{"formula": "NiAlTe₂Br₂", "sg": "P1̄, No. 2", "xc": "rev-vdW-DF2", "mean interatomic distance between aluminum and its 6 nearest neighbouring atoms [Å]": 2.677}
{"formula": "ordered CuAl₀.₇₅Ga₀.₂₅O₂", "sg": "C2/m, No. 12", "xc": "r²SCAN", "mean interatomic distance between aluminum and its 6 nearest neighbouring atoms [Å]": 1.912, "mean interatomic distance between gallium and its 6 nearest neighbouring atoms [Å]": 1.968}
{"formula": "Al5S6", "sg": "C2/m", "xc": "r²SCAN", "mean interatomic distance between aluminum and its 6 nearest neighbouring atoms [Å]": 2.498}
{"formula": "ordered Al₀.₅Ga₁.₅TiO₅", "sg": "Cm, No. 8", "xc": "r²SCAN", "mean interatomic distance between aluminum and its 6 nearest neighbouring atoms [Å]": 1.927, "mean interatomic distance between gallium and its 6 nearest neighbouring atoms [Å]": 2.005}